* KAuH3 (I4/mmm), Sr_K center, 1-in-8 replacement: DFT-r2SCAN (remark: doubtful) net magnetic moment of the simulation cell (spin only) 0.407 Bohr magnetons, largest atomic spin magnetic moment 0.019 Bohr magnetons